DFT results

| compound | system | functional | remark | lower limit of log10 of the uptake rate on oxidised TiN over that on HfO₂ at 250 °C | log10(rox-TiN/r_HfO₂) upper bound (250 °C) |
|---|---|---|---|---|---|
| TiN(111), with a full layer of O in the places of the next N, and H on one O in three versus amorphous HfO2 with 6.7 OH per nm² | initial uptake of MoO2Cl2 after the inhibitor butanethiol (100 Pa; a layer with a one-molecule gap in each cell wherever it stays), precursor at 10 Pa | transition-state theory on rev-vdW-DF2//r2SCAN+rVV10 (no better than guessing on published processes) | this method missed its lab check on sticking probabilities; first steps on ideal surfaces, not a film's selectivity; one patch of a glass that a learned potential made; the limits are for a further step that takes 1 s or no time; this approach missed its lab check on selectivity; uptake on oxidised TiN is rough | -2.8 | 1.2 |